According to harmonic transition-state theory on optB88-vdW//rev-vdW-DF2, Ta(CH3)3Cl2* dissociation to Ta(CH3)2Cl2* and CH3* on the Si-terminated TaSi2(10-12) surface at a precoverage of 6.5 I nm⁻² (1.53 nm² cell) (remark: the same calculation in rev-vdW-DF2 missed its lab check on clean surfaces' barriers; the surface itself rearranges; the layer rearranges into a higher form than its reference, and a lower one may exist; the search may have missed a lower arrangement of the layer; only an estimate, as no saddle converged; may be too fast, as any rise to the separated fragments isn't counted) has a log10 of the reactive sticking probability at 300 °C, assuming no blocking by the layer of -18.3.
At the r2SCAN+rVV10 level, SiMe3(NMe2) adsorbed on fluorinated rutile GeO2(110), with 5.6 terminal F and 5.6 bridging F per nm² (coverage 0.93 per nm², intact) (remark: the gap nearly closes, so it's sensitive to the cell and method) shows an adsorption energy contribution from nonlocal vdW correlation of -0.41 eV.
At the PBEsol on HSE06 geometries level, a complex of a Mg-on-Ga substitution and a Fe-on-Ga substitution in wurtzite gallium(III) nitride [P6_3mc] (charge 0, spin 2, about Cs symmetry, nucleus: Ga with 4 N at 1.94 to 1.96 Å, 3.21 Å from the atom with the most spin, mean of 2 alike) (remark: the isotropic part lacks core polarization) shows an A_iso(⁶⁹Ga) of 13.0 MHz and an axial hyperfine coupling constant b of ⁶⁹Ga (with A∥ = a + 2b) of 1.70 MHz.
At the HSE06 on r2SCAN+rVV10 geometries level, monoclinic (P21/c) ZrO2 with Ca on 6.25% of the cation sites and W on 6.25% of the cation sites (stress-free, one quasi-random Zr28Ca2W2O64 cell) (remark: not checked against measurements) shows a theoretical bandgap (counting any defect levels) of 3.97 eV.
According to harmonic transition-state theory on RPBE//rev-vdW-DF2, the reaction Al(N(CH3)2)(iPr-amd)* → Al(iPr-amd)* + N(CH3)2* on Al-terminated NiAl(100) (iPr-amd: N,N'-diisopropylacetamidinate) has a log10 of the forward rate constant in s⁻¹ at 200 °C of 1.2, a log10 of the forward rate constant in s⁻¹ at 300 °C of 3.1, a log10 of the forward rate constant in s⁻¹ at 400 °C of 4.5 and a log₁₀(k_−1/s⁻¹), reverse step, per site with θ = 1 for each reacting adsorbate, T = 300 °C of 2.2.
According to r²SCAN, cubic SrTiO3 (Pm-3m) doped with H on 1.23% of the O sites (6.2×10²⁰ cm⁻³) (periodic array of neutral dopants, at the undoped r2SCAN lattice, no spin-orbit coupling) (remark: the same calculation in HSE06 missed its lab check) has a Fermi energy measured from the top of the valence band of 2.481 eV, a conduction-electron optical mass m_opt of 0.749 m0 and a ħω_p of 1.07 eV.
At the PBEsol level, a single Ir adatom on Ir(111) with a quarter monolayer of C (remark: not checked against measurements; the added element's arrangement is assumed) shows an E_a for hopping along the fast-diffusion direction of 1.863 eV.
According to PBE0-D3(BJ)//ωB97X-D3(BJ), gaseous MnCp(C2Me2)(CO) (name: (2-butyne)(carbonyl)(cyclopentadienyl)manganese) (remark: not checked against measurements; a ground state's spin is unsure) has a VIE of 6.45 eV, an adiabatic ionisation energy of 6.28 eV, an EA_adiab of 0.80 eV and a vertical photodetachment energy of the anion of 1.48 eV.
According to r2SCAN ΔSCF on r2SCAN+rVV10 geometries, a surface Zn atom (bonded to 3 O, and to O of the adsorbate; 1.2 Å below the adsorbate-free surface's top heavy atom) beside the adsorbed product of the step O-Sn(NMe2)3* + H2O → O-Sn(NMe2)2(OH)* + HNMe2 (earlier: Sn(NMe2)4 binds at O-H and loses NMe2 as HNMe2) on (0001)-oriented wurtzite-phase ZnO, surface-hydroxylated to 5.6 bridging OH groups/nm² (coverage 0.92 per nm²) (remark: its lab check passed, but had no case like this; the slab has an unscreened polarization field; the product may have lower forms) has a final-state relaxation term in BE(Zn 2p3/2) − BE(substrate Zn 2p3/2) of 0.25 eV.
According to harmonic transition-state theory on rev-vdW-DF2, the reaction Ti(CH3)Cl3* → Ti(CH2)Cl3* + H* on Al-terminated γ-TiAl(110) precovered with 8.8 CH3 per nm² (1.37 nm² cell) (remark: this method missed its lab check on clean surfaces' barriers; the surface itself rearranges; the layer has a lower arrangement that the search missed; the search may have missed a lower arrangement of the layer; may include a further rebuilding of the surface; the layer is metastable; only an estimate, as no saddle converged; may be too fast, as any rise to the separated fragments isn't counted) has a log10 of the forward rate constant in s⁻¹ at 200 °C of 1.0, a log10 of the forward rate constant in s⁻¹ at 300 °C of 3.1 and a log10 of the forward rate constant in s⁻¹ at 400 °C of 4.6.
According to r2SCAN-D4/SMD//B3LYP-D4, the aqueous oxidation of the Si-Si bond of Si(NH2)3-SiH3 (a cluster model of silicon-rich nitride) by HO2⁻ (3 further explicit waters, etchant at 1 mol/L, multistep oxidation) (remark: this method missed its lab check) has a G(reactant complex) − G(separated reactants) at 25 °C of 10.7 kJ mol⁻¹, a Gibbs energy of activation Δ‡G for TS1 measured from the isolated reactants (formation of the Si-O bond, 25 °C) of 35.7 kJ mol⁻¹, a Gibbs free energy of the intermediate (adduct) relative to the separated reactants at 25 °C of 13.9 kJ mol⁻¹, a relative free energy ΔG of transition state 2 (Si–O formation with rupture of Si–Si and O–O) at 25 °C with the separated reactants taken as zero of -1.5 kJ mol⁻¹ and a relative Gibbs energy of the post-reaction complex (25 °C, separated reactants as zero) of -540.7 kJ mol⁻¹.
According to PBEsol, the band of the antisymmetric N-H stretch of NH2 bonded to Hf and N (one mode per cell) at the reacting site after the step N-HfCl3* + N2H4 → N-HfCl2(NHNH2)* + HCl (earlier: HfCl4 binds at N-H and loses Cl as HCl) on (0001) surface of β-Si3N4 bearing 6.0 NH2 and 6.0 NH per square nanometer (1.5 nm² cell) (remark: not checked against measurements; the product may have lower forms; rough, from few k-points) has an integrated IR absorption intensity per cell, summed over both in-plane polarisations of 6.4 km/mol.
At the HSE06 on r2SCAN geometries level, an In atom (bonded to 6 O; 2.92 Å from the defect) at interstitial H (charge +1; as a hydroxyl; nearest metals Ga at 2.4 Å, Ga at 2.7 Å, In at 2.8 Å, In at 2.8 Å and In at 2.8 Å) in amorphous ternary oxide containing indium and gallium in a mole ratio of 1 to 1 (remark: such values missed their lab check, which had only other elements; a learned potential made the glass) shows an indium-115 quadrupolar coupling C_Q of 266 MHz.
At the transition-state theory with Eckart tunneling on CCSD(T)//ωB97X-D3(BJ) level, the gas-phase ligand exchange SiHCl3 + In(CH3)3 → SiCl3CH3 + InH(CH3)2 (remark: not checked against measurements; its basis overbinds saddles with such heavy atoms, so the barrier is probably too low) shows a log10 k at 100 °C (high-pressure limit, k in cm³ molecule⁻¹ s⁻¹) of -28.4, a log10 k at 200 °C (high-pressure limit, k in cm³ molecule⁻¹ s⁻¹) of -25.8, a log10 k at 300 °C (high-pressure limit, k in cm³ molecule⁻¹ s⁻¹) of -24.0 and a log10 k at 400 °C (high-pressure limit, k in cm³ molecule⁻¹ s⁻¹) of -22.7.
According to r2SCAN+rVV10 on rescaled rev-vdW-DF2 geometries, Al/Ru-terminated RuAl(110) with one Al atom 2.1 Å below the surface replaced by Ru (remark: the same calculation in rev-vdW-DF2 missed its lab check on pure metals; the slab may have a lower magnetic state; magnetic, but relaxed without spin; reference state: magnetic, but relaxed without spin) has an energy change on moving the impurity to this site from an equivalent site 4.2 Å below the surface of 0.03 eV.
According to LDA on r2SCAN+rVV10 geometries, a shorted capacitor of tetragonal (P4mm) BaTiO3 (001) between Cr(001) electrodes (16 cation planes thick, ending in TiO2 below and BaO above, bcc Cr strained to fit the film, abrupt single-domain model, polarized away from the top interface, reached by spontaneous reversal from the opposite polarity) (remark: not checked against measurements; carriers spilled into the film in r2SCAN+rVV10, so barriers and fields reflect a pinned band edge, not the interface) has an internal electric field along the film normal (positive along the polarization) of 1.7 MV/cm.
According to PBEsol (partly with r2SCAN force constants) + T-matrix, Y on B's site in BN [F-43m] (neutral) (remark: not checked against measurements; from a small supercell, whose images affect the defect strongly) has a ν_res, lowest resonant scattering frequency of phonons, sharp or broad, from phase shifts of 4.5 THz.
At the HSE06 ΔSCF on r2SCAN geometries level, a Zn atom (neighbours O at 1.95, 1.96, 2.00 and 2.05 Å; nearest metal Zn at 3.04 Å) in amorphous ternary oxide containing gallium and zinc in a mole ratio of 1 to 1 (defect-free, quenched sample 5) (remark: not checked against measurements; a learned potential made the glass) shows a zinc 2p core-level binding energy minus its mean value in the film without defects of -0.12 eV.
According to harmonic transition-state theory on optB88-vdW//rev-vdW-DF2, the reaction AlH(acac)* → Al(acac)* + H* on Al-terminated Ni2Al3(10-11) (acac: acetylacetonate) (remark: the same calculation in rev-vdW-DF2 missed its lab check on barriers; an earlier saddle may be higher) has a log10 of the forward rate constant in s⁻¹ at 200 °C of 7.6, a log10 of the forward rate constant in s⁻¹ at 300 °C of 8.6, a log10 of the forward rate constant in s⁻¹ at 400 °C of 9.3 and a log₁₀(k_−1/s⁻¹), reverse step, per site with θ = 1 for each reacting adsorbate, T = 300 °C of 10.3.
At the binary-encounter-Bethe (BEB) theory on Hartree-Fock orbitals with an ωB97M-V threshold level, gaseous Y(NMe2)2(OH) (name: bis(dimethylamido)(hydroxo)yttrium) (remark: not checked against measurements) shows a Maxwellian EII rate coefficient at kT_e = 2 eV of 9.5e-16 m³/s, a Maxwellian EII rate coefficient at kT_e = 3 eV of 5.8e-15 m³/s, a Maxwellian EII rate coefficient at kT_e = 5 eV of 3.2e-14 m³/s and a Maxwellian EII rate coefficient at kT_e = 10 eV of 1.5e-13 m³/s.
At the rev-vdW-DF2 on r2SCAN+rVV10 geometries level, one Ne atom in amorphous-phase TiSi2O6 (at one cell's lowest site, centred 2.91 Å from the nearest atom of the undisturbed glass, closest contact Ne to O 3.11 Å) (remark: not checked against measurements; a learned potential made the glass; bonds of the glass change; counted from a lower form of the glass) shows an energy of solution from the gas phase (negative if energetically favourable) of -0.12 eV.
At the r²SCAN level, B diffusion along the coincidence interface between Cu (111) and Ru (0001) (matched at 13:12 surface cells, rotated by 16.1°, Ru strained by -2.7% and -2.7%) (remark: this method missed its lab check; an idealized interface) shows an E_seg relative to the most stable bulk Cu site (negative = bound) of -1.69 eV.
At the r²SCAN level, a Ga atom (neighbours O at 1.81, 1.85 and 1.87 Å; nearest metal Zn at 2.67 Å; 1.96 Å from the defect) with the most spin in its sphere at an O vacancy (charge +1; the missing O was bonded to 2 In, 1 Ga and 1 Zn; nearest metals Zn at 1.9 Å, Ga at 2.0 Å, In at 2.5 Å, In at 2.7 Å and Ga at 3.2 Å) in amorphous In-Ga-Zn oxide (In:Ga:Zn = 4:1:1) (remark: a learned potential made the glass; the structure isn't a minimum in HSE06; this form is never the stable one in HSE06) shows a s-like net spin within the atom's PAW radius of 0.061 electrons, a p component of the local spin magnetization in the PAW sphere of 0.101 electrons and a n_d↑ − n_d↓ in the atom's PAW sphere of 0.008 electrons.
At the r2SCAN+rVV10 on rev-vdW-DF2 geometries level, an ordered monolayer of the thiol C6HF5S (R-SH → RS* + ½ H2, R = pentafluorophenyl) on pristine W(110) (2.83 molecules per nm², 1 per cell) (remark: this kind of calculation missed its lab check; such changes were mostly too negative; a packing with broken molecules is lower, so the layer may not last) shows a WF shift vs. uncoated substrate of -0.25 eV.